Calculated properties

According to HSE, the V_{Ti}^× defect (site 2 of 3) in Mo4N8RuTi3 (Cm) (32-atom simulation cell) has a density of states within about 0.4 eV of the Fermi level of 0.241 states/eV per atom.